Simulation summary

r2SCAN run on AgMg₂Zn in Pmmm finished: reflectance at a wavelength of 450 nm = 87 %, reflectance at a wavelength of 550 nm = 84 %, reflectance at a wavelength of 633 nm = 86 %, reflectance at a wavelength of 650 nm = 86 %
r2SCAN run on Ca₆GaZn₅ in Cmmm finished: reflectance at a wavelength of 450 nm = 59 %, reflectance at a wavelength of 550 nm = 55 %, reflectance at a wavelength of 633 nm = 49 %, reflectance at a wavelength of 650 nm = 51 %
r2SCAN run on Ba3ScTe2O9 in P-3m1 finished: reflectance at a wavelength of 450 nm = 21 %, reflectance at a wavelength of 550 nm = 16 %, reflectance at a wavelength of 633 nm = 15 %, reflectance at a wavelength of 650 nm = 15 %
r²SCAN+rVV10 run on BaBi₂CaHg in Cmc2₁ finished: reflectance at a wavelength of 450 nm = 47 %, reflectance at a wavelength of 550 nm = 50 %, reflectance at a wavelength of 633 nm = 51 %, reflectance at a wavelength of 650 nm = 50 %
r2SCAN run on CMnPdY₂ in P4/mmm finished: reflectance at a wavelength of 450 nm = 40 %, reflectance at a wavelength of 550 nm = 40 %, reflectance at a wavelength of 633 nm = 50 %, reflectance at a wavelength of 650 nm = 51 %
r2SCAN run on Zr4SnSiC2 in P-6m2 finished: reflectance at a wavelength of 450 nm = 49 %, reflectance at a wavelength of 550 nm = 48 %, reflectance at a wavelength of 633 nm = 49 %, reflectance at a wavelength of 650 nm = 50 %
r2SCAN run on AlAs₂Ti₆ in P6̄2m finished: reflectance at a wavelength of 450 nm = 49 %, reflectance at a wavelength of 550 nm = 41 %, reflectance at a wavelength of 633 nm = 60 %, reflectance at a wavelength of 650 nm = 61 %
r2SCAN run on Ag₃Er₃Ga₈ in Immm finished: reflectance at a wavelength of 450 nm = 60 %, reflectance at a wavelength of 550 nm = 60 %, reflectance at a wavelength of 633 nm = 61 %, reflectance at a wavelength of 650 nm = 60 %
r2SCAN run on Rh2CuGa in Fm-3m finished: reflectance at a wavelength of 450 nm = 52 %, reflectance at a wavelength of 550 nm = 53 %, reflectance at a wavelength of 633 nm = 54 %, reflectance at a wavelength of 650 nm = 54 %
r2SCAN run on BaGaGeRh₂ in I4mm finished: reflectance at a wavelength of 450 nm = 47 %, reflectance at a wavelength of 550 nm = 45 %, reflectance at a wavelength of 633 nm = 48 %, reflectance at a wavelength of 650 nm = 49 %
r2SCAN run on Mg4Au2Ga5 in P2/m finished: reflectance at a wavelength of 450 nm = 75 %, reflectance at a wavelength of 550 nm = 77 %, reflectance at a wavelength of 633 nm = 80 %, reflectance at a wavelength of 650 nm = 81 %
r2SCAN run on Al₇Cu₁₆Ho₆ in Fm3̄m finished: reflectance at a wavelength of 450 nm = 50 %, reflectance at a wavelength of 550 nm = 55 %, reflectance at a wavelength of 633 nm = 63 %, reflectance at a wavelength of 650 nm = 65 %
r2SCAN run on AgAu₂Ti in P4/mmm finished: reflectance at a wavelength of 450 nm = 49 %, reflectance at a wavelength of 550 nm = 52 %, reflectance at a wavelength of 633 nm = 61 %, reflectance at a wavelength of 650 nm = 63 %
r2SCAN run on Ag₃AuBa₂In₄ in P4̄m2 finished: reflectance at a wavelength of 450 nm = 53 %, reflectance at a wavelength of 550 nm = 67 %, reflectance at a wavelength of 633 nm = 71 %, reflectance at a wavelength of 650 nm = 71 %
r2SCAN run on PdRhScZr in F4̄3m finished: reflectance at a wavelength of 450 nm = 29 %, reflectance at a wavelength of 550 nm = 42 %, reflectance at a wavelength of 633 nm = 53 %, reflectance at a wavelength of 650 nm = 57 %
r2SCAN run on Ag₂InLa₈ in C2/m finished: reflectance at a wavelength of 450 nm = 60 %, reflectance at a wavelength of 550 nm = 67 %, reflectance at a wavelength of 633 nm = 67 %, reflectance at a wavelength of 650 nm = 67 %
r2SCAN run on Ge₃LuNi in Cmmm finished: reflectance at a wavelength of 450 nm = 52 %, reflectance at a wavelength of 550 nm = 54 %, reflectance at a wavelength of 633 nm = 57 %, reflectance at a wavelength of 650 nm = 57 %
r2SCAN run on AlNi₂ScY in Imm2 finished: reflectance at a wavelength of 450 nm = 49 %, reflectance at a wavelength of 550 nm = 51 %, reflectance at a wavelength of 633 nm = 52 %, reflectance at a wavelength of 650 nm = 54 %
r2SCAN run on LaB2C in Pbam finished: reflectance at a wavelength of 450 nm = 35 %, reflectance at a wavelength of 550 nm = 40 %, reflectance at a wavelength of 633 nm = 41 %, reflectance at a wavelength of 650 nm = 41 %
r2SCAN run on Au₂IrSc₅ in Pbam finished: reflectance at a wavelength of 450 nm = 39 %, reflectance at a wavelength of 550 nm = 48 %, reflectance at a wavelength of 633 nm = 50 %, reflectance at a wavelength of 650 nm = 50 %
r2SCAN run on AlMn₄V₃ in Pmmm finished: reflectance at a wavelength of 450 nm = 49 %, reflectance at a wavelength of 550 nm = 50 %, reflectance at a wavelength of 633 nm = 52 %, reflectance at a wavelength of 650 nm = 53 %
r2SCAN run on Au₅IrMg₆ in Cmmm finished: reflectance at a wavelength of 450 nm = 74 %, reflectance at a wavelength of 550 nm = 76 %, reflectance at a wavelength of 633 nm = 78 %, reflectance at a wavelength of 650 nm = 78 %
r2SCAN run on AuPtSn₄ in P4/mmm finished: reflectance at a wavelength of 450 nm = 55 %, reflectance at a wavelength of 550 nm = 68 %, reflectance at a wavelength of 633 nm = 72 %, reflectance at a wavelength of 650 nm = 72 %
r2SCAN run on Au5Zn in Cmmm finished: reflectance at a wavelength of 450 nm = 46 %, reflectance at a wavelength of 550 nm = 71 %, reflectance at a wavelength of 633 nm = 83 %, reflectance at a wavelength of 650 nm = 84 %